Computed values

BaAu2P (I-4m2) by r²SCAN+rVV10 => Ba 5p orbital occupancy per atom 6.0, normalized first moment of the occupied Ba 5p projected density of states about E_F -13.70 eV, Au 5d orbital occupancy per atom 9.7, normalized first moment of the occupied Au 5d projected density of states about E_F -4.90 eV, P 3p orbital occupancy per atom 4.2, normalized first moment of the occupied P 3p projected density of states about E_F -4.13 eV
SrCrHO2 (P4/mmm) by r2SCAN meta-GGA => Cr 3d orbital occupancy per atom 4.4, centroid of the occupied Cr 3d PDOS (E_VBM = 0) -2.65 eV, O 2p orbital occupancy per atom 5.2, centroid of the occupied O 2p PDOS (E_VBM = 0) -3.58 eV, H 1s orbital occupancy per atom 1.3, centroid of the occupied H 1s PDOS (E_VBM = 0) -5.07 eV
Er5Ru19P12 (P-62m) by r2SCAN meta-GGA => Er 5d orbital occupancy per atom 2.1, normalized first moment of the occupied Er 5d projected density of states about E_F -2.92 eV, Ru 4d orbital occupancy per atom 7.4, normalized first moment of the occupied Ru 4d projected density of states about E_F -2.67 eV, P 3p orbital occupancy per atom 3.3, normalized first moment of the occupied P 3p projected density of states about E_F -5.16 eV
SrPd2P2 (P4/mmm) by r2SCAN meta-GGA => Pd 4d orbital occupancy per atom 9.3, normalized first moment of the occupied Pd 4d projected density of states about E_F -3.46 eV, P 3p orbital occupancy per atom 3.8, normalized first moment of the occupied P 3p projected density of states about E_F -4.43 eV
Na3ScU2N6 (C2/m) by r2SCAN meta-GGA => Sc 3d orbital occupancy per atom 1.4, centroid of the occupied Sc 3d PDOS (E_VBM = 0) -2.05 eV, U 6d orbital occupancy per atom 2.0, centroid of the occupied U 6d PDOS (E_VBM = 0) -2.97 eV, U 5f orbital occupancy per atom 2.6, centroid of the occupied U 5f PDOS (E_VBM = 0) -1.46 eV
Ca5Sb3F (I4/mcm) by r²SCAN+rVV10 => Sb 5s orbital occupancy per atom 1.8, centroid of the occupied Sb 5s PDOS (E_VBM = 0) -8.88 eV, Sb 5p orbital occupancy per atom 4.9, centroid of the occupied Sb 5p PDOS (E_VBM = 0) -2.01 eV, F 2p orbital occupancy per atom 5.8, centroid of the occupied F 2p PDOS (E_VBM = 0) -7.95 eV
Y5As2O10Cl (C2/m) by r2SCAN meta-GGA => Y 4d orbital occupancy per atom 1.2, centroid of the occupied Y 4d PDOS (E_VBM = 0) -3.10 eV, As 4s orbital occupancy per atom 1.3, centroid of the occupied As 4s PDOS (E_VBM = 0) -6.90 eV, As 4p orbital occupancy per atom 1.7, centroid of the occupied As 4p PDOS (E_VBM = 0) -4.14 eV
VNiRhZn (P4mm) by r2SCAN meta-GGA => Zn 3d orbital occupancy per atom 10, normalized first moment of the occupied Zn 3d projected density of states about E_F -7.36 eV
C8H24Cl4N2Pd (P42/mnm) by r²SCAN+rVV10 => C 2p orbital occupancy per atom 3.1, centroid of the occupied C 2p PDOS (E_VBM = 0) -5.66 eV, Cl 3p orbital occupancy per atom 5.5, centroid of the occupied Cl 3p PDOS (E_VBM = 0) -1.94 eV
CaPd14Bi (P4/mmm) by r2SCAN meta-GGA => Pd 4d orbital occupancy per atom 9.4, normalized first moment of the occupied Pd 4d projected density of states about E_F -2.41 eV, Bi 6s orbital occupancy per atom 1.7, normalized first moment of the occupied Bi 6s projected density of states about E_F -11.57 eV, Bi 6p orbital occupancy per atom 3.0, normalized first moment of the occupied Bi 6p projected density of states about E_F -4.53 eV
Y2ScInN (P4/mmm) by r2SCAN meta-GGA => Y 4d orbital occupancy per atom 1.9, normalized first moment of the occupied Y 4d projected density of states about E_F -2.46 eV, Sc 3d orbital occupancy per atom 1.6, normalized first moment of the occupied Sc 3d projected density of states about E_F -2.12 eV, In 5s orbital occupancy per atom 1.1, normalized first moment of the occupied In 5s projected density of states about E_F -6.14 eV
NaInSi2O6 (C2/c) by r2SCAN meta-GGA => In 5s orbital occupancy per atom 0.5, centroid of the occupied In 5s PDOS (E_VBM = 0) -5.36 eV, In 5p orbital occupancy per atom 0.7, centroid of the occupied In 5p PDOS (E_VBM = 0) -3.59 eV, Si 3p orbital occupancy per atom 0.9, centroid of the occupied Si 3p PDOS (E_VBM = 0) -4.26 eV
LaZrPd2Sb2 (P-3m1) by r2SCAN meta-GGA => Pd 4d orbital occupancy per atom 9.3, normalized first moment of the occupied Pd 4d projected density of states about E_F -3.66 eV, Sb 5s orbital occupancy per atom 1.5, normalized first moment of the occupied Sb 5s projected density of states about E_F -10.31 eV, Sb 5p orbital occupancy per atom 3.6, normalized first moment of the occupied Sb 5p projected density of states about E_F -3.57 eV
BaPd3Sb (Imma) by r2SCAN meta-GGA => Ba 5p orbital occupancy per atom 6.0, normalized first moment of the occupied Ba 5p projected density of states about E_F -13.70 eV, Pd 4d orbital occupancy per atom 9.5, normalized first moment of the occupied Pd 4d projected density of states about E_F -2.78 eV, Sb 5s orbital occupancy per atom 1.5, normalized first moment of the occupied Sb 5s projected density of states about E_F -10.21 eV
Ga14AlSn (P4/mmm) by r2SCAN meta-GGA => Ga 4s orbital occupancy per atom 1.3, normalized first moment of the occupied Ga 4s projected density of states about E_F -5.16 eV, Ga 4p orbital occupancy per atom 1.8, normalized first moment of the occupied Ga 4p projected density of states about E_F -4.45 eV, Al 3p orbital occupancy per atom 1.7, normalized first moment of the occupied Al 3p projected density of states about E_F -4.51 eV
Y4NiIn (F-43m) by r2SCAN meta-GGA => Y 4d orbital occupancy per atom 2.1, normalized first moment of the occupied Y 4d projected density of states about E_F -1.40 eV, Ni 3d orbital occupancy per atom 8.8, normalized first moment of the occupied Ni 3d projected density of states about E_F -2.04 eV, In 5s orbital occupancy per atom 1.1, normalized first moment of the occupied In 5s projected density of states about E_F -5.81 eV
W6MoCr (Cmmm) by r2SCAN meta-GGA => W 5d orbital occupancy per atom 4.9, normalized first moment of the occupied W 5d projected density of states about E_F -3.16 eV, Mo 4d orbital occupancy per atom 5.3, normalized first moment of the occupied Mo 4d projected density of states about E_F -3.11 eV, Cr 3d orbital occupancy per atom 5.1, normalized first moment of the occupied Cr 3d projected density of states about E_F -2.18 eV
Rb4MgCdSn2 (C2/m) by r2SCAN meta-GGA => Sn 5p orbital occupancy per atom 4.0, centroid of the occupied Sn 5p PDOS (E_VBM = 0) -0.90 eV
Zr2Cr4Al3C3 (C2/c) by r2SCAN meta-GGA => Zr 4d orbital occupancy per atom 3.0, normalized first moment of the occupied Zr 4d projected density of states about E_F -3.00 eV, Cr 3d orbital occupancy per atom 5.1, normalized first moment of the occupied Cr 3d projected density of states about E_F -2.59 eV, Al 3p orbital occupancy per atom 2.4, normalized first moment of the occupied Al 3p projected density of states about E_F -3.53 eV
V3MoRh2 (Cmmm) by r2SCAN meta-GGA => V 3d orbital occupancy per atom 3.8, normalized first moment of the occupied V 3d projected density of states about E_F -2.19 eV, Mo 4d orbital occupancy per atom 5.4, normalized first moment of the occupied Mo 4d projected density of states about E_F -2.55 eV, Rh 4d orbital occupancy per atom 8.3, normalized first moment of the occupied Rh 4d projected density of states about E_F -3.51 eV
Sr3MgRu2O9 (P21/c) by r2SCAN meta-GGA => Ru 4d orbital occupancy per atom 5.6, centroid of the occupied Ru 4d PDOS (E_VBM = 0) -4.40 eV, O 2p orbital occupancy per atom 5.1, centroid of the occupied O 2p PDOS (E_VBM = 0) -2.90 eV
Y3GeN (Cmcm) by r2SCAN meta-GGA => N 2p orbital occupancy per atom 4.1, normalized first moment of the occupied N 2p projected density of states about E_F -3.62 eV
HfTiRh (P4/nmm) by r2SCAN meta-GGA => Hf 5d orbital occupancy per atom 3.0, normalized first moment of the occupied Hf 5d projected density of states about E_F -2.01 eV, Ti 3d orbital occupancy per atom 2.8, normalized first moment of the occupied Ti 3d projected density of states about E_F -1.65 eV, Rh 4d orbital occupancy per atom 8.3, normalized first moment of the occupied Rh 4d projected density of states about E_F -3.31 eV
CaLaCr2O6 (Pmn21) by r²SCAN+U => La 5d orbital occupancy per atom 1.2, centroid of the occupied La 5d PDOS (E_VBM = 0) -3.59 eV, La 4f orbital occupancy per atom 0.2, centroid of the occupied La 4f PDOS (E_VBM = 0) -2.49 eV, Cr 3d orbital occupancy per atom 4.0, centroid of the occupied Cr 3d PDOS (E_VBM = 0) -2.87 eV